At the rev-vdW-DF2//r2SCAN+rVV10 level, the reaction O-H* + Ru(EtCp)2 → O-Ru(EtCp)* + EtCpH (Ru(EtCp)2 = bis(ethylcyclopentadienyl)ruthenium) at a full inhibitor layer of (dimethylamino)dimethyl(3,3,3-trifluoropropyl)silane (bound by SiMe2(C2H4CF3)(NMe2) + H* → SiC5H10F3* + C2H7N; 0.7 per nm²) on methylated amorphous SiO2 (a model of SiOCH), with 2.8 Si-CH3 and 1.4 OH per nm² (1.45 nm² cell) (remark: not checked against measurements; includes a rearrangement of the surface; one patch of a glass that a learned potential made; the slab may have a lower form) shows a reaction energy (from the separated reactants to the adsorbed products) of 1.02 eV and a reaction energy (from the separated reactants to the separated products) of 2.47 eV.
At the r2SCAN with semicore states level, a Zn atom (bonded to 4 O at 1.92 to 2.01 Å) in amorphous InGaZnO4 (defect-free, quenched sample 4) (remark: such values missed their lab check; a learned potential made the glass; the sign means little, as η is near 1) shows a quadrupole coupling C_Q of ⁶⁷Zn of -18.8 MHz.